Simulation summary

Ru in P63/mmc, free-standing 0.61 nm diameter [10-10] nanowire, 10 atoms per repeat, 300 K, current along the wire by PBEsol on rescaled r2SCAN geometries (remark: not checked against measurements; functionals differ widely on its moments) → conductance in the ballistic limit (Fermi energy shifted by -0.2 eV) 4.14 G₀, conductance in the ballistic limit (Fermi energy shifted by -0.1 eV) 3.00 G₀, conductance in the ballistic limit (Fermi energy shifted by +0.1 eV) 4.54 G₀, conductance in the ballistic limit (Fermi energy shifted by +0.2 eV) 4.09 G₀
bare Cu(111) surface versus the β-Si3N4(0001) surface with 6.0 OH per nm² and 6.0 NH per nm², initial uptake of HfCl4 with no inhibitor, precursor supplied at 10 Pa by transition-state theory on r2SCAN+rVV10 (no better than guessing on published processes) (remark: this method missed its lab check on sticking probabilities; first steps on ideal surfaces, not a film's selectivity; the limits are for a further step that takes 1 s or no time; the slab has a lower form; this approach missed its lab check on selectivity; uptake on hydroxylated Si3N4 may be too low) → lower end of the estimated range of log10 of the Cu(111) versus hydroxylated Si3N4 uptake-rate ratio at 150 °C -3.0, lower end of the estimated range of log10 of the Cu(111) versus hydroxylated Si3N4 uptake-rate ratio at 250 °C -5.5, lower end of the estimated range of log10 of the Cu(111) versus hydroxylated Si3N4 uptake-rate ratio at 350 °C -0.9, upper-bound log₁₀ uptake-rate ratio, Cu(111)/hydroxylated Si3N4, at 150 °C 6.8, upper-bound log₁₀ uptake-rate ratio, Cu(111)/hydroxylated Si3N4, at 250 °C 6.5, upper-bound log₁₀ uptake-rate ratio, Cu(111)/hydroxylated Si3N4, at 350 °C 6.2